Simulation summary

formula & system & functional & remark & E_elec(S = 3/2) − E_elec(S = 1/2) [eV] \\
\hline
gaseous RuF2Cl2⁺ & doublet, cation of: dichlorodifluororuthenium & r²SCAN-D4//ωB97X-D3(BJ) & - & 0.00 \\
gaseous MoCpMe(CO)⁻ & doublet, anion of: carbonyl(cyclopentadienyl)(methyl)molybdenum & PBE0-D3(BJ)//ωB97X-D3(BJ) & - & 0.37 \\
gaseous CoH(chd)⁺ & doublet, rearranged, cation of: (1,3-cyclohexadiene)hydridocobalt & B2GP-PLYP-D3(BJ)//ωB97X-D3(BJ) & - & 0.18 \\
gaseous OsBr4⁺ & doublet, cation of: osmium tetrabromide & r²SCAN-D4//ωB97X-D3(BJ) & - & 0.15 \\
gaseous MoOCl2⁻ & doublet, anion of: dichlorooxomolybdenum & r²SCAN-D4//ωB97X-D3(BJ) & - & 0.11 \\
gaseous W(C6H6)⁻ & doublet, anion of: (benzene)tungsten & r²SCAN-D4//ωB97X-D3(BJ) & a ground state's spin is unsure & 0.13 \\
gaseous Re(O)H⁺ & doublet, cation of: hydridooxorhenium & ωB97M-V//ωB97X-D3(BJ) & a ground state's spin is unsure & 0.13 \\
gaseous IrOI⁻ & doublet, anion of: iodooxoiridium & r²SCAN-D4//ωB97X-D3(BJ) & a ground state's spin is unsure & 0.03 \\
gaseous CoBr(CO)3⁺ & doublet, cation of: bromotricarbonylcobalt & ωB97M-V//ωB97X-D3(BJ) & a ground state's spin is unsure & -0.08 \\
gaseous Ti(OEt)2⁻ & doublet, anion of: diethoxotitanium & PBE0-D3(BJ)//ωB97X-D3(BJ) & - & 0.38 \\
gaseous Mo(NtBu)Me2⁻ & doublet, anion of: (tert-butylimido)dimethylmolybdenum & ωB97M-V//ωB97X-D3(BJ) & a ground state's spin is unsure & 0.05 \\
gaseous IrCl(NH2) & name: amidochloroiridium & ωB97M-V//ωB97X-D3(BJ) & a ground state's spin is unsure & 0.01 \\
gaseous RuOI2⁺ & doublet, cation of: diiodooxoruthenium & PBE0-D3(BJ)//ωB97X-D3(BJ) & - & 0.20 \\
gaseous Mo(CO)3(PH3)⁺ & doublet, cation of: tricarbonyl(phosphine)molybdenum & PBE0-D3(BJ)//ωB97X-D3(BJ) & - & 0.36 \\
gaseous MoOClI⁻ & doublet, anion of: chloroiodooxomolybdenum & ωB97M-V//ωB97X-D3(BJ) & - & 0.27 \\
gaseous Nb(OH)3⁻ & doublet, anion of: trihydroxoniobium & PBE0-D3(BJ)//ωB97X-D3(BJ) & - & 0.02 \\
gaseous Ru(CO)(PMe3)⁻ & doublet, anion of: carbonyl(trimethylphosphine)ruthenium & ωB97M-V//ωB97X-D3(BJ) & - & 0.31 \\
gaseous Mo(cod)(CO)2⁻ & doublet, anion of: dicarbonyl(1,5-cyclooctadiene)molybdenum & r²SCAN-D4//ωB97X-D3(BJ) & - & 0.36 \\
gaseous NiCl2(NH3)⁺ & doublet, cation of: amminedichloronickel & r²SCAN-D4//ωB97X-D3(BJ) & a ground state's spin is unsure & -0.57 \\